Simulation summary

Ga2Se2Te (space group I4_1md, no. 109), Ga-site Zr, sublattice concentration 1/12 | r2SCAN meta-GGA | net spin moment of the cell: 1 μB | largest spin moment on one atom: 0.544 μB
YPdGa (space group Pnma), (001) surface, 15.0 Å film | HSE06 hybrid DFT | work function: 3.11 eV
CuSiO3 (space group Pmma), Pt substituting for Cu, 1 in 6 | r²SCAN+rVV10 (remark: not the ground state) | lattice constant a: 8.611 Å | lattice constant b: 2.853 Å | lattice constant c: 4.705 Å | mean distance from the doped site to its 4 nearest neighbours: 2.005 Å | change in volume per atom: 2.988 %
Ba3LaS4 (space group P2/c), (010) surface, 8.7 Å film | r2SCAN meta-GGA | surface energy: 0.70 J/m2
ScGe (space group Pnma, no. 62), (0 0 1) slab, d_slab = 8.1 Å | WC (remark: doubtful: it includes the strain energy of another functional's geometry) | surface energy: 1.84 J/m2
NbVC (space group C2/m, no. 12), neutral Nb on the vanadium site, supercell size: 36 atoms | optPBE-vdW | density of states within about 0.4 eV of the Fermi level: 0.606 states/eV per atom
ZnIn8 (space group I4/mmm, no. 139), (1 1 0) slab, d_slab = 14.0 Å | DFT (PBEsol) | mean distance to the nearest neighbour: 3.160 Å | distance between the film's outermost nuclei: 11.49 Å | shortest distance between two atoms: 3.123 Å
SrNiF4 (space group Cmc21) | HSE06 hybrid DFT (remark: not the ground state) | net moment: 0.33 μB/atom